Computed values

Compound & Space group & Method & Refractive index at long wavelengths & Electronic permittivity & Refractive index at 589 nm & Birefringence at long wavelengths & Birefringence at 589 nm & Onset of direct absorption at 1 per μm [eV] \\
\hline
LiPb$_{2}$BiSe$_{4}$ & P2/m & r²SCAN+rVV10 shifted to the HSE06 gap & 4.23 & 17.9 & 5.62 & 0.213 & 1.523 & 0.89 \\